Calculated properties

DFT-LDA predicts that a (110)-oriented Heusler ScNi2Ga surface (10.5 Å thin film) has an average DOS within approximately ±0.2 eV of the Fermi level of 0.684 states/eV per atom. HSE12s gives orthorhombic GaAlAsSb in Pmc21, no. 26 a calculated lowest direct band-gap energy E_dir of 0.935 eV. r2SCAN meta-GGA predicts that orthorhombic Sc3HfZr2Ru3Ir3 in Imm2, no. 44 has an E_form of -0.96 eV atom⁻¹. HSE06 hybrid DFT gives a neutral Au vacancy (10-fold site) in MgAu5Bi in P4/mmm (28-atom cell, from the pure elements) (remark: doubtful: it includes the strain energy of another functional's geometry) a formation enthalpy of 0.75 eV. HSE06 hybrid DFT predicts that Re substituting for Al (site 1 of 2) in CaAl2O4 in P21/m (1 in 8) has a calculated widest band gap in the vicinity of the Fermi level of 2.529 eV, a calculated electronic gap between occupied and empty levels of 2.306 eV, a total magnetic moment per cell of 2 μB and a maximum spin magnetic moment on a single atom of 1.762 μB. DFT-LDA gives a (010)-oriented monoclinic Ni3CuSn3 surface in Cm, no. 8 (4.0 Å thin film) (remark: doubtful: it includes the strain energy of another functional's geometry) an E_surf of 1.28 J m⁻². HISS predicts that an ultrathin sheet of triclinic GaSe2 in P-1, no. 2 (1-layer) has an ionization energy of 5.55 eV. PET-MAD-S 1.6+D3(BJ) (machine-learned potential) gives Al3GaTeSe3 in Cm an atomic volume of 26.2 Å^3/atom. N12 gives Hf_Zr in tetragonal Zr4NbC4 in I4/m, no. 87 (1 of 16 replaced) an average DOS within approximately ±0.4 eV of the Fermi level of 0.416 states/eV per atom. HSE06 hybrid DFT predicts that Se_O (site 1 of 3) in keatite (silicon dioxide) (1 of 24 replaced) has a substitution energy of 4.42 eV. BLYP predicts that N_i[0] in trigonal Mg3Y3RhAgCu in P3, no. 143 (supercell size: 27 atoms, reference: pure elements) (remark: doubtful: it includes the strain energy of another functional's geometry) has a formation enthalpy of -2.06 eV. DFT (PBEsol) predicts that Cd_Li in tetragonal Li2LaAlO4 in I-42m, no. 121 (1 of 8 replaced) (remark: doubtful) has a substitution energy of 4.58 eV.